{"formula": "Sr2ScCuO6", "sg": "Fm-3m", "xc": "DFT (PBEsol)", "calculated E_gap [eV]": 0.00}
{"formula": "Sc3NiC4", "sg": "Immm", "xc": "r2SCAN-L", "electronic density of states near the Fermi level (within about 0.4 eV) [states/eV per atom]": 0.311}
{"formula": "Ti2FeIn", "sg": "P4/mmm", "xc": "HSE06 hybrid DFT", "electronic density of states near the Fermi level (within about 0.2 eV) [states/eV per atom]": 0.498, "Fermi-surface average of vF [10⁵ m/s]": 3.429}
{"formula": "MgInAlO4", "sg": "Cm", "case": "neutral vacancy on the Al sublattice (4-fold site), supercell of 28 atoms", "xc": "r2SCAN meta-GGA", "calculated widest band gap in the vicinity of the Fermi level [eV]": 2.403, "calculated HOMO-LUMO gap [eV]": 0.000}
{"formula": "Y8As4P3S", "sg": "R-3m", "case": "Sb substituting for P, substituted fraction x = 1/6", "xc": "HSE06 hybrid DFT", "substitution energy [eV]": 1.39}
{"formula": "MgScAu2", "case": "slab model of the (110) surface, ~9 Å thick, outermost Au replaced by Zn", "xc": "mBEEF", "electronic density of states near the Fermi level (within about 0.2 eV) [states/eV per atom]": 0.647}
{"formula": "Cu3Nb2O8", "sg": "P-1", "case": "Cr substituting for Cu (site 1 of 2), 1 in 6", "xc": "r2SCAN meta-GGA", "remark": "not the ground state", "unit-cell edge length a [Å]": 5.196, "unit-cell edge length b [Å]": 5.611, "length of lattice vector c [Å]": 5.884, "average nearest-neighbor distance at the 4-coordinate dopant site [Å]": 1.955, "relative change in mean atomic volume [%]": -3.236}
{"formula": "TiMnCrO6", "sg": "P312", "xc": "r2SCAN meta-GGA", "remark": "not the ground state", "atomic volume [Å3/atom]": 9.6}
{"formula": "MnFeCu2Te4", "sg": "P-42m", "xc": "DFT (PBEsol)", "remark": "not the ground state", "atomic volume [Å3/atom]": 22.7}
{"formula": "Ag2B2TeSe3", "sg": "P1", "xc": "DFT (PBEsol)", "formation energy [eV/atom]": 0.01}
{"formula": "Y5GaAl4(110) slab", "sg": "P4/mmm", "case": "10.1 Å thick film", "xc": "HSE06 hybrid DFT", "remark": "doubtful: it includes the strain energy of another functional's geometry", "surface formation energy [J/m^2]": 1.13}
{"formula": "Ge5Te6", "sg": "C2/m", "xc": "r2SCAN+rVV10", "electronic density of states near the Fermi level (within about 0.4 eV) [states/eV per atom]": 0.441}
{"formula": "K2RuBr6(110) slab", "sg": "C2/m", "case": "11.7 Å thick film", "xc": "DFT (PBEsol)", "surface formation energy [J/m^2]": 0.08}
{"formula": "HgC4N2H4Br2(100) slab", "sg": "C2/m", "case": "11.9 Å thick film", "xc": "SevenNet-0 (machine-learned potential)", "surface formation energy [J/m^2]": 0.08}
{"formula": "MgNiSi(110) slab", "sg": "Pnma", "case": "10.1 Å thick film", "xc": "HSEsol", "electronic density of states near the Fermi level (within about 0.2 eV) [states/eV per atom]": 0.346}
{"formula": "Pb3Sn3SeTe5", "sg": "P2/m", "case": "In substituting for Pb (next to 6 Te), 1 in 6", "xc": "HSE06 hybrid DFT", "calculated HOMO-LUMO gap [eV]": 0.000}